Computed values

cubic perovskite BiAlO3 in Pm-3m by PBEsol+D3 => theoretical lowest direct bandgap 1.768 eV
YLuO3 in R3c by MACE-MPA-0 (machine-learned potential) => atomic volume 14.2 Å^3/atom
AgInBi2 in Immm, (001) biaxial strain, ε = +1% by PBE => longest Bi–X distance (X = first-shell neighbor) 3.576 angstrom, ε_zz (z normal to the (001) plane) -1.427 %
CuIn2SnO6 in P-6m2 by HSE06 => highest spin moment of any atom 0.803 μB
Sr2PbMgNb2O9 in P-3m1, at 5 GPa by PET-OMat-S (machine-learned potential) => atomic volume 13.0 Å^3/atom
monoclinic technetium dioxide by PBEsol => shortest Tc nearest-neighbor distance 1.922 angstrom
LaYAlScO6 in R3 by PBE => atomic volume 14.3 Å^3/atom
Pt2GeSi in Pmma, +2% biaxial strain in the (001) plane by PBEsol (remark: doubtful) => energy relative to the unstrained structure 8.821 meV per atom
corundum-type indium(III) oxide in R-3c by PBE => D_calc 7.008 g cm⁻³, average nearest-neighbor distance ⟨d_NN⟩ 2.151 angstrom, cell parameter a 5.564 angstrom, c-axis lattice parameter 14.72 angstrom, average of the 6 shortest interatomic distances from the In site 2.217 angstrom [experiment: density 7.311 g/cm³ (hexagonal), a = 5.487, c = 14.51 Å (α, corundum)]
ReO3-type aluminium fluoride by HSE06@PBE => theoretical bandgap 9.99 eV [experiment: AlF3 (R-3c): band gap 11.0 eV (approximate value)]
TiPdAgGa in F-43m by PET-MAD-S 1.6 (machine-learned potential) => lowest zone-center optical phonon frequency (negative if imaginary) 131.8 cm-1
InS (indium monosulfide), sheet by LAK => ionisation energy 6.73 eV